First-principles data

1. the transition state for diffusion of O into the Al-terminated RuAl(100) surface, the most weakly bound atom of an adsorbed layer of 9.8 O atoms/nm² (7 per cell), with the others left on the surface, between its most stable site on the surface and that up to 2.15 Å deep: rev-vdW-DF2 (remark: the layer reconstructs the surface, and other reconstructions may be lower; a whole plane shifted sideways, so it may depend on the slab's size; the saddle leads to a state with another adatom moved) maximum host-atom displacement induced by all O atoms in the cell 2.34 angstrom, O-induced host strain energy (supercell total for all O atoms) 8.37 eV
2. B adsorbed on Al-terminated Al3Ti(110), 1.4 B atoms/nm², most stable site: rev-vdW-DF2 max. host atom displacement 0.39 angstrom, host-lattice strain energy 0.41 eV